Within rev-vdW-DF2, the band of the O-H stretch of hydrogen-bonded OH bonded to Hf and Si (one mode per cell) at the reacting site before the step O-HfI3* + H → O-HfI2* + HI (earlier: HfI4 binds at O-H and loses I as HI) on hydroxylated (101) face of α-cristobalite SiO₂ with 4.9 OH nm⁻² present as single silanols (cell area 1.6 nm²) is found to have a mean length of the stretching bonds of 0.992 Å.